Simulation summary

DFT-r2SCAN run on TaMoN2 in P3m1, (11-20) surface, 4.6 Å film finished: WF = 3.40 eV
DFT-PBE run on Li6CdCl8 in Fm-3m finished: mass density = 2.547 g cm⁻³, avg. NN distance rNN = 2.613 Å, a = 10.45 Å, average bond length from Li to its 6 closest atoms = 2.613 Å
DFT-PBE run on 2H-SiC in P63mc, (10-10) surface, 8.0 Å film, hydrogen-capped finished: electron affinity χ = 2.07 eV
MACE-MPA-0 (machine-learned potential) run on WMoSe4 in C2/m, two-dimensional (2D) nanosheet, layer count 1 (remark: doubtful: it includes the strain energy of another functional's geometry) finished: E_f = -0.63 eV atom⁻¹